Computed values

interstitial H in the subsurface of Si/Ti-terminated TiSi(210) (axes b < c < a, 1.0 H atoms/nm², most stable site up to 2.15 Å deep) was studied in RPBE on rescaled rev-vdW-DF2 geometries (remark: the same calculation in rev-vdW-DF2 missed its lab check on pure metals), where its ΔE_abs for ½ H2(g) → H(abs) (exothermic negative) equals 0.04 eV and its relative energy (on-surface hydrogen taken as zero) equals 0.13 eV. Within rev-vdW-DF2, B at a subsurface interstitial site of Mo(100) (1.3 B nm⁻², minimum-energy site for 2.15 Å ≤ depth ≤ 4.3 Å) (remark: this method missed its lab check on pure metals) is found to have an absorption energy of B relative to BH3(g) − 3/2 H2(g) (negative = exothermic) of 0.27 eV and a relative energy (on-surface boron taken as zero) of 2.59 eV. Within r²SCAN+rVV10 on rescaled rev-vdW-DF2 geometries, subsurface N_i at the Al-terminated γ-TiAl(110) surface (indices of the four-atom cell, 1.5 N atoms/nm², most stable site 2.15 to 5 Å deep) (remark: the same calculation in rev-vdW-DF2 missed its lab check on pure metals; the slab may have a lower magnetic state) is found to have an absorption energy of N relative to NH3(g) − 3/2 H2(g) (negative = exothermic) of -1.25 eV and a relative energy (on-surface nitrogen taken as zero) of -0.04 eV. P at a subsurface interstitial site of the Si-terminated hexagonal-phase MoSi2(10-11) surface (1.4 P nm⁻², minimum-energy site for 2.15 Å ≤ depth ≤ 4.3 Å) was studied in RPBE on rescaled rev-vdW-DF2 geometries (remark: the same calculation in rev-vdW-DF2 missed its lab check on pure metals; metastable, as a structure with a displaced host atom lies over 1 eV lower), where its absorption energy of P relative to PH3(g) − 3/2 H2(g) (negative = exothermic) equals 4.51 eV and its relative energy (on-surface phosphorus taken as zero) equals 5.48 eV. Within BEEF-vdW on rescaled rev-vdW-DF2 geometries, interstitial N in the subsurface of Si/Ti-terminated Ti5Si3(0001) (2.1 N nm⁻², minimum-energy site for 2.15 Å ≤ depth ≤ 4.3 Å) (remark: the same calculation in rev-vdW-DF2 missed its lab check on pure metals) is found to have an absorption energy of N relative to NH3(g) − 3/2 H2(g) (negative = exothermic) of -2.97 eV and a relative energy (on-surface nitrogen taken as zero) of -1.46 eV.